DFT results

[r²SCAN] CaFe2In3 (Cmcm): n(Fe 3d) per atom summed over filled states = 6.7, occupied Fe 3d band center relative to the Fermi level = -2.56 eV, n(In 5s) per atom summed over filled states = 1.2, occupied In 5s band center relative to the Fermi level = -6.02 eV, n(In 5p) per atom summed over filled states = 2.6, occupied In 5p band center relative to the Fermi level = -2.97 eV
[r²SCAN] Ce2PH4 (R-3m): ρλ along the worst axis = 706 ×10⁻¹⁶ Ω m²
[r²SCAN] Sc5Zr4 (I4/mmm): closest Zr–Zr contact distance = 3.11 Å, closest Sc–Sc contact distance = 3.18 Å
[r²SCAN] Ti2Y2KO5S2 (No. 123): optical reflectivity R at 450 nm = 14 %, optical reflectivity R at 550 nm = 12 %, optical reflectivity R at 633 nm = 9 %, optical reflectivity R at 650 nm = 8 %